Bi2MnPd3O8 (P-1, no. 2) was studied in r2SCAN+U, where its average atomic basin volume of bismuth from Bader analysis equals 18.1 Å³, its average atomic basin volume of manganese from Bader analysis equals 7.4 Å³, its average atomic basin volume of palladium from Bader analysis equals 14.3 Å³ and its average atomic basin volume of oxygen from Bader analysis equals 11.2 Å³.
ordered Bi2Te2.5Se0.5 (C2/m, no. 12) was studied in r2SCAN+rVV10, where its average atomic basin volume of bismuth from Bader analysis equals 26.8 Å³, its average atomic basin volume of tellurium from Bader analysis equals 42.4 Å³ and its average atomic basin volume of selenium from Bader analysis equals 30.9 Å³.